First-principles data

Si(100)-(2×1)-H phase with all dimers doubly occupied as H–Si–Si–H, band of the C-O stretch of O bonded to C and Ir (mixed with the C-C stretch of CH bonded to two C; the higher in wavenumber of 2 such; 2 modes per cell) at the reacting site after the step Si-H* + Ir(acac)3 → Si-Ir(acac)2* + Hacac, lateral cell size 1.2 nm² by rev-vdW-DF2 (remark: the product may have lower forms) -> average length of the stretching bonds 1.291 Å
(0001)-oriented α-Al<sub>2</sub>O<sub>3</sub> with a hydroxylated surface (15.3 bridging OH sites/nm²), band of the O-H stretch of hydrogen-bonded OH bonded to two Al (one mode per cell) at the reacting site before the step O-H* + Si(nPr)Cl3 → O-Si(nPr)Cl2* + HCl, lateral cell size 1.4 nm² by rev-vdW-DF2 -> average length of the stretching bonds 0.986 Å
(101) surface of α-cristobalite SiO<sub>2</sub> with 4.9 Q³ silanols/nm², band of the O-H stretch of weakly hydrogen-bonded OH bonded to Hf and Si (one mode per cell) at the reacting site after the step O-HfCl3* + iPrOH → O-HfCl2(OiPr)* + HCl (earlier: HfCl4 binds at O-H and loses Cl as HCl), lateral cell size 1.6 nm² by r²SCAN+rVV10 (remark: the product may have lower forms) -> average length of the stretching bonds 0.975 Å, interatomic force constant along the bond axis, from the Cartesian Hessian 44.2 eV/Å², HB length (H...O) 2.23 Å
bare Mo(110), band of the C-C stretch of CH bonded to two C and two Mo (mixed with the bend of CH bonded to two C and three Mo; bend of CH bonded to two C and two Mo; one mode per cell) at the reacting site after the step Pt(MeCp)Me3 → Pt(MeCp)Me2* + Me*, 1.1 nm² cell by DFT (PBEsol) (remark: other bonds also changed, which the equation doesn't show; the product may have lower forms) -> average length of the stretching bonds 1.529 Å
zinc-blende ZnS(110), with one H2S for each top Zn, a third of them split into SH and H, band of the S-H stretch of hydrogen-bonded SH2 bonded to Zn (the lower in wavenumber of 2 such; one mode per cell) at the reacting site after the step S-H* + SiMe3(NMe2) → S-SiMe3* + HNMe2, 1.2 nm² cell by DFT (PBEsol) (remark: the product may have lower forms) -> average length of the stretching bonds 1.518 Å
amorphous InGaZnO4 with 6.9 OH per nm², band of the C-C stretch of CH3 bonded to C (mixed with the O-C stretch of CH2 bonded to C and O; the higher in wavenumber of 2 such; one mode per cell) at the reacting site after the step O-H* + Si(OEt)4 → O-Si(OEt)3* + EtOH, 1.2 nm² cell by DFT (PBEsol) (remark: one small patch, and a learned potential made the glass; the product may have lower forms) -> average length of the stretching bonds 1.512 Å
Si0.5Ge0.5(100), with OH on each dimer's Si and H on its Ge, on alternate sides of the row, band of the Si-O stretch of OH bonded to Si (mixed with the bend of OH bonded to Si; motion of the slab's own bonds; the higher in wavenumber of 2 such; one mode per cell) at the reacting site before the step O-H* + Hf(NMe2)4 → O-Hf(NMe2)3* + HNMe2, 1.2 nm² cell by r²SCAN+rVV10 (remark: one random arrangement of the alloy) -> average length of the stretching bonds 1.659 Å, interatomic force constant along the bond axis, from the Cartesian Hessian 24.4 eV/Å², contrib. of named motion to band 47 %
hydroxylated m-HfO<sub>2</sub>(-111) (2.3 terminal OH and 2.3 μ-OH per nm²), band of the Al-O stretch of O bonded to Al and two Hf (mixed with the skeletal bend at Hf bonded to C and six O; one mode per cell) at the reacting site after the step O-H* + AlMe3 → O-AlMe2* + CH4, lateral cell size 1.3 nm² by DFT (PBEsol) (remark: the product may have lower forms) -> average length of the stretching bonds 1.778 Å